DFT results

| compound | symmetry | case | theory | remark | result |
|---|---|---|---|---|---|
| RbGe2N2I3 | Pmmn | - | HSE06 hybrid DFT | - | theoretical Eg 0.00 eV |
| ordered Cd0.4Zn0.6S0.8Se0.2 | I-4m2 | - | vdW-DF2 | doubtful | mh* (harmonic average over directions) 0.277 mₑ |
| Al1 Co2 Ni1 | P4/mmm | -2% uniaxial strain along [110] | r2SCAN meta-GGA | - | a 3.396 Å; cell length c 3.859 Å; calculated density 7.596 g/cm3; average nearest-neighbour interatomic distance 2.376 Å; shortest Al–neighbor distance in the first coordination shell 2.376 Å; maximum first-shell bond length around aluminum 2.570 Å |
| Ga1 Mg4 Zn1 | I422 | - | PET-OMat-S (machine-learned potential) | - | bulk modulus K 48 GPa |
| Cu3 S3 Ta1 Te1 | R3m | - | r2SCAN meta-GGA | - | atomic volume 22.0 Å³ per atom |
| Cu1 La2 Si1 | Pmmm | on the lattice of La2AgSi | r2SCAN meta-GGA | - | average nearest-neighbour interatomic distance 3.242 Å; mean distance d_avg of the 14 nearest atoms from the Cu site 3.497 Å |
| Al1 Ga1 Ni1 Ru1 | Pmmm | - | DFT (PBEsol) | - | minimum optical phonon frequency ω_min at the Γ point (imaginary modes negative) 134.6 cm^-1; total EPC strength λ 0.152; 300 K electron mean free path 26.14 nm |
| Ga1 Nb1 Rh1 Ru1 | F-43m | - | DFT-LDA | - | mean density of states in a window of roughly ±0.2 eV centred on EF 1.034 states/eV per atom; mean Fermi speed 2.447 10⁵ m/s; elastic stiffness c11 205.3 GPa; elastic stiffness c12 277.0 GPa; elastic stiffness c44 90.70 GPa |
| Bi1 Ti2 | I4/mmm | +3% biaxial strain in the (100) plane, other dimensions held | AM05 | - | theoretical Eg 0.00 eV |
| LiSrP | P-6m2 | -1.2% biaxial strain in the (11-20) plane | HSE06 hybrid DFT | - | a 4.238 Å; cell length c 4.189 Å; calculated density 3.173 g/cm3; average nearest-neighbour interatomic distance 2.696 Å; shortest Sr–neighbor distance in the first coordination shell 3.205 Å; maximum first-shell bond length around strontium 3.240 Å |
| Ag1 Pd2 Sb1 | Fm-3m | - | HSE06 hybrid DFT | - | mean density of states in a window of roughly ±0.2 eV centred on EF 0.385 states/eV per atom; mean Fermi speed 8.347 10⁵ m/s |
| Sb3 Si1 Ti2 | P-4m2 | - | AM05 | doubtful: it includes the strain energy of another functional's geometry | formation energy from the elements -0.45 eV per atom |